DFT results

r2SCAN+rVV10 on a learned potential's paths run on CdZnSe2 (R3m), Se migration by the interstitial mechanism, path: the easiest that leads in all three directions finished: energy barrier for 3D migration = 0.80 eV
r2SCAN+rVV10 run on Cu1 S3 Ta1 (P21/m) finished: ΔE_hull = 59 meV atom⁻¹, cohesive energy (E_coh) = 5.20 eV per atom, calculated density = 5.63 g/cc, E_form (SOC) = -0.853 eV per atom
r2SCAN with HSE06 band edges run on Ba1 O3 Zr1 (I4/mcm), Al_Zr (remark: further charges may be stable) finished: emission FWHM at 300 K for electron capture in charge state 0 = 0.66 eV
DFT (r2SCAN) run on Hf1 N6 Zr5 (131) (C2/m), Hf1 N6 Zr5 termination above Hf1 N6 Zr5 finished: electron work function = 2.15 eV
DFT (r2SCAN) run on Ba3Ir(CN)3 (P63/m), (10-10) surface, ending in N over Ba finished: mean tensile surface stress (τ_11 + τ_22)/2 = 0.4 N/m
r2SCAN with HSE06 band edges run on Al5 Lu3 O12 (Ia-3d), Zr_Lu finished: zero-phonon line for hole capture in charge state 0 = 5.04 eV, lattice relaxation energy for hole capture by the 0 charge state = 0.97 eV, ⟨ħω⟩ (h⁺ capture, initial q = 0) = 73 meV, lower bound on the Huang–Rhys factor S for hole capture in charge state 0 = 13.3, crossing-point barrier for nonradiative multiphonon hole capture by the center in charge state 0 = 4.24 eV, PL peak position for radiative hole capture by the 0 charge state = 4.07 eV
r2SCAN+rVV10 with HSE06 band edges run on In2TeSe2 (I41md), F on Te's site finished: transition level (+/-) above E_v = 1.12 eV, transition level (+/-) below E_c = 1.08 eV
hybrid DFT (HSE06) run on C2 Ca1 O4 (001) (Pmna), CaO termination above 2 O, from the bulk band edges finished: EA = 1.58 eV
hybrid DFT (HSE06) run on Ga1 In1 O4 Zn1 (P2/m), Hf_In-Mg_Zn complex, chemically ordered alloy finished: binding energy (p-type limit, E_F = E_v, positive means attraction) = 0.06 eV, binding energy (E_F = E_v + E_g/2, positive means attraction) = 0.06 eV, binding energy (n-type limit, E_F = E_c, positive means attraction) = 0.06 eV, binding energy (neutral defects, positive means attraction) = 0.06 eV
DFT (r2SCAN) run on Ca3 Ir1 La1 (11-1) (C2/m), Ca termination above Ca and CaLa finished: electron work function = 2.65 eV
r2SCAN with HSE06 band edges run on Ga1 Nb1 O4 (C2/m), N_O, atomic position 4i: 0.36, 0, 0.3 finished: unpaired-electron count n_unp at a net charge of +1 = 2, unpaired-electron count n_unp at a net charge of 0 = 1, unpaired-electron count n_unp at a net charge of -1 = 0.00
r2SCAN with HSE06 band edges run on Ba1 La2 S5 Zn1 (I4/mcm), V_S, 4c position, (x, y, z) = (0, 0, 0), growth chemical potentials minimizing the defect's E_form (remark: further charges may be stable) finished: defect formation energy of the +2 charge state for E_F at the valence band edge = -2.64 eV, defect formation energy of the +1 charge state for E_F at the valence band edge = -0.48 eV
DFT (r2SCAN) run on La5 Si4 (110) (P41212), half a layer of La termination above 2 Si finished: electron work function = 2.56 eV
DFT (r2SCAN) run on Sc0.233Hf0.767Ru (Pm-3m), random solid solution finished: V/N = 16.7 A^3/atom
DFT (r2SCAN) run on As2 La1 Pd2 Y1 (10-10) (P-3m1), PdAs termination above LaY finished: electron work function = 3.99 eV
DFT (r2SCAN) run on Sc4GeSe3 (I4/mmm), (101) surface, ending in half a plane of ScSe over ScSe and ScGe finished: mean tensile surface stress (τ_11 + τ_22)/2 = 1.1 N/m